Computed values

- AgSnBi (#215): TM density of states within about 0.4 eV of the Fermi energy 0.515 states/eV per atom
- C9H6FeO8 (#2), under 0.5 GPa: r²SCAN0 calculated band gap 4.7 eV
- Na2BiFeO4 (#10): MACE-MPA-0 (machine-learned potential) bulk modulus B 89 GPa
- silicon diselenide (#164): evGW0@r²SCAN calculated band gap 1.3 eV; vs measured: SiSe2 (phase not stated): band gap 2.4 eV